* SrCa2TeO6 (R-3), neutral Sr vacancy, 40-atom cell, from the pure elements: HSE06 (remark: doubtful: it includes the strain energy of another functional's geometry) formation energy 9.1 eV
* TaW4Ir5 (P4/mmm): r2SCAN+rVV10 formation energy -0.4 eV atom⁻¹
* Hf5Fe2Au intermetallic (#140), neutral Fe-site vacancy (V_Fe), vs. pure elements, 32 atoms/cell: r2SCAN formation energy 1.2 eV
* Cd3Zn4Se7 (R3), Hg substituting for Cd, 1 in 6: SCAN+rVV10 (remark: doubtful: it includes the strain energy of another functional's geometry) substitution energy E_sub 1.0 eV